Calculated properties

| compound | space group | system | functional | remark | result |
|---|---|---|---|---|---|
| tetragonal WFeRa2O6 | No. 139 | temperature: 300 | r²SCAN+U | without scattering by spins | maximum directional κL at 300 K from the r2SCAN+U phonon Boltzmann transport equation 5.95 W/m·K; r2SCAN+U BTE mean phonon thermal conductivity at 300 K neglecting phonon-isotope scattering 5.08 W/m·K; r2SCAN+U phonon thermal conductivity in the a direction at 300 K from Boltzmann transport theory 4.62 W/m·K; lattice contribution to the thermal conductivity along b at 300 K (Peierls–Boltzmann equation, r2SCAN with a Hubbard U correction) 4.62 W/m·K; phonon thermal conductivity in the c direction at 300 K from the BTE with r2SCAN+U force constants 5.95 W/m·K |
| hexagonal Rh2CuAgO4 | No. 187 | temperature: 300 | r²SCAN+U | - | maximum directional κL at 300 K from the r2SCAN+U phonon Boltzmann transport equation 64.88 W/m·K; r2SCAN+U BTE mean phonon thermal conductivity at 300 K neglecting phonon-isotope scattering 56.40 W/m·K; four-phonon contribution to the total scattering rate of heat-carrying phonons at 300 K (BTE, r2SCAN+U) 13.5 %; thermal-conductivity-weighted median phonon mean free path Λ50 at 300 K (Boltzmann transport, r2SCAN with Hubbard U) 80.9 nm; r2SCAN+U phonon thermal conductivity in the a direction at 300 K from Boltzmann transport theory 64.88 W/m·K; lattice contribution to the thermal conductivity along b at 300 K (Peierls–Boltzmann equation, r2SCAN with a Hubbard U correction) 64.88 W/m·K |
| tetragonal Cu2BaO2 | No. 141 | temperature: 300 | r²SCAN+U | - | maximum directional κL at 300 K from the r2SCAN+U phonon Boltzmann transport equation 3.22 W/m·K; r2SCAN+U BTE mean phonon thermal conductivity at 300 K neglecting phonon-isotope scattering 2.99 W/m·K; four-phonon contribution to the total scattering rate of heat-carrying phonons at 300 K (BTE, r2SCAN+U) 14.4 %; thermal-conductivity-weighted median phonon mean free path Λ50 at 300 K (Boltzmann transport, r2SCAN with Hubbard U) 12.3 nm; r2SCAN+U phonon thermal conductivity in the a direction at 300 K from Boltzmann transport theory 3.22 W/m·K; lattice contribution to the thermal conductivity along b at 300 K (Peierls–Boltzmann equation, r2SCAN with a Hubbard U correction) 3.22 W/m·K |
| 2H-copper scandium oxide | - | temperature: 300 | r²SCAN+U | - | maximum directional κL at 300 K from the r2SCAN+U phonon Boltzmann transport equation 37.42 W/m·K; r2SCAN+U BTE mean phonon thermal conductivity at 300 K neglecting phonon-isotope scattering 27.99 W/m·K; four-phonon contribution to the total scattering rate of heat-carrying phonons at 300 K (BTE, r2SCAN+U) 11.1 %; thermal-conductivity-weighted median phonon mean free path Λ50 at 300 K (Boltzmann transport, r2SCAN with Hubbard U) 95.7 nm; r2SCAN+U phonon thermal conductivity in the a direction at 300 K from Boltzmann transport theory 22.13 W/m·K; lattice contribution to the thermal conductivity along b at 300 K (Peierls–Boltzmann equation, r2SCAN with a Hubbard U correction) 22.13 W/m·K |
| monoclinic Co5CaO10 | No. 15 | temperature: 300 | r²SCAN+U | without scattering by spins | maximum directional κL at 300 K from the r2SCAN+U phonon Boltzmann transport equation 41.22 W/m·K; r2SCAN+U BTE mean phonon thermal conductivity at 300 K neglecting phonon-isotope scattering 24.75 W/m·K; r2SCAN+U phonon thermal conductivity in the a direction at 300 K from Boltzmann transport theory 8.30 W/m·K; lattice contribution to the thermal conductivity along b at 300 K (Peierls–Boltzmann equation, r2SCAN with a Hubbard U correction) 30.49 W/m·K; phonon thermal conductivity in the c direction at 300 K from the BTE with r2SCAN+U force constants 41.22 W/m·K |
| rhombohedral AlCoO3 | No. 161 | temperature: 300 | r²SCAN+U | - | maximum directional κL at 300 K from the r2SCAN+U phonon Boltzmann transport equation 68.25 W/m·K; r2SCAN+U BTE mean phonon thermal conductivity at 300 K neglecting phonon-isotope scattering 60.71 W/m·K; four-phonon contribution to the total scattering rate of heat-carrying phonons at 300 K (BTE, r2SCAN+U) 1.7 %; thermal-conductivity-weighted median phonon mean free path Λ50 at 300 K (Boltzmann transport, r2SCAN with Hubbard U) 109.0 nm; r2SCAN+U phonon thermal conductivity in the a direction at 300 K from Boltzmann transport theory 56.84 W/m·K; lattice contribution to the thermal conductivity along b at 300 K (Peierls–Boltzmann equation, r2SCAN with a Hubbard U correction) 56.84 W/m·K |
| SrCu2O2 | I41/amd | temperature: 300 | r²SCAN+U | - | maximum directional κL at 300 K from the r2SCAN+U phonon Boltzmann transport equation 3.02 W/m·K; r2SCAN+U BTE mean phonon thermal conductivity at 300 K neglecting phonon-isotope scattering 2.86 W/m·K; four-phonon contribution to the total scattering rate of heat-carrying phonons at 300 K (BTE, r2SCAN+U) 18.4 %; thermal-conductivity-weighted median phonon mean free path Λ50 at 300 K (Boltzmann transport, r2SCAN with Hubbard U) 10.7 nm; r2SCAN+U phonon thermal conductivity in the a direction at 300 K from Boltzmann transport theory 2.75 W/m·K; lattice contribution to the thermal conductivity along b at 300 K (Peierls–Boltzmann equation, r2SCAN with a Hubbard U correction) 2.75 W/m·K |
| orthorhombic Pd3Cu2O5 | No. 66 | temperature: 300 | r²SCAN+U | without scattering by spins | maximum directional κL at 300 K from the r2SCAN+U phonon Boltzmann transport equation 59.01 W/m·K; r2SCAN+U BTE mean phonon thermal conductivity at 300 K neglecting phonon-isotope scattering 55.40 W/m·K; r2SCAN+U phonon thermal conductivity in the a direction at 300 K from Boltzmann transport theory 59.01 W/m·K; lattice contribution to the thermal conductivity along b at 300 K (Peierls–Boltzmann equation, r2SCAN with a Hubbard U correction) 41.34 W/m·K; phonon thermal conductivity in the c direction at 300 K from the BTE with r2SCAN+U force constants 55.74 W/m·K |